Simulation summary

When Ti2MoWAg6Al6 (Fmmm) (+2.4% uniaxial strain along [010]) is calculated with PBEsol, the cell parameter a is 8.089 Å, the unit-cell parameter b is 8.408 Å, the lattice parameter c is 15.06 Å, the density is 7.680 g/cc, the average nearest-neighbor distance is 2.729 Å and the minimum first-shell distance around Al is 2.683 Å.
We ran r2SCAN on Au₂GeS₂Se₂Zn (Fmm2) and found that its ΔH$_{f}$ is -0.3 eV per atom.
When monoclinic C$_{2}$H$_{8}$FN$_{4}$O$_{4}$P (#9) ([001] axis strained by -2.4%, remaining dimensions unchanged) is calculated with HSE06+D3, the m$_{e}$* is 3.14 m₀.
When tetragonal MnCu$_{2}$Zn (#123) (-0.5% equibiaxial strain in (001)) is calculated with PBEsol, the density of states within about 0.4 eV of the Fermi energy is 0.634 states/eV per atom, the largest on-site spin moment is 3.147 μ_B, the E$_{strained}$ − E$_{unstrained}$ is 0.174 meV atom⁻¹ and the average in-plane stress (σ$_{xx}$ + σ$_{yy}$)/2 (tensile > 0) is -0.210 GPa.
We ran HSE06 on hexagonal SrAu$_{2}$ (#191) (remark: doubtful: it includes the strain energy of another functional's geometry) and found that its ΔH$_{f}$ is -0.7 eV per atom.
When monoclinic Zr$_{3}$TiCo$_{4}$Ge$_{4}$ (#6) ([100] axis strained by +2.4%, remaining dimensions unchanged) is calculated with r2SCAN, the density of states within about 0.4 eV of the Fermi energy is 0.682 states/eV per atom, the E$_{strained}$ − E$_{unstrained}$ is 6.512 meV atom⁻¹ and the uniaxial stress σ (positive in tension) is 5.874 GPa.
When CaFePtSi2 (I-4m2) is calculated with PBEsol+DMFT, the largest paramagnetic-state d-shell local moment at long times is 0.289 μ_B, the largest instantaneous d-shell magnetic moment is 1.720 μ_B and the mass enhancement factor is 1.287.
We ran r2SCAN on orthorhombic MnZn$_{6}$ (#65) and found that its calculated electronic band gap is 0.0 eV.